Computed values

Compound, Space group, System, Functional, Formation energy [eV/atom]
copper zinc oxide (Cu₂Zn₃O₄), P1, -, r2SCAN, -1.14
Mo₂SiO₆, P4₂/mnm, -, r2SCAN, -2.34
Mn2AlGe2, C2/m, -, r2SCAN, -0.08
Zr₂GeN₄, Pmma, -, r2SCAN, -1.23
Zr-Re compound Zr₂Re, Cmcm, spin-paired calculation, r2SCAN, -0.20
CaGa₂GeN₄, Pc, spin-paired calculation, r2SCAN, -0.65
Mg-Nb-W compound Mg₂Nb₃W₅, P2₁/m, -, r2SCAN, 0.00
scandium nickel hydride (ScNi₃H), P6₃/mmc, -, r2SCAN, -0.34
FePtTe3, Pc, -, r2SCAN, -0.20
BaSbTe₃, P2₁/c, -, r2SCAN, -0.91
copper platinum molybdenum sulfide (CuPtMo₂S₆), C2/m, -, r2SCAN+rVV10, -0.71
potassium barium strontium oxide (K₂BaSrO₃), R3m, spin-paired calculation, r2SCAN, -2.07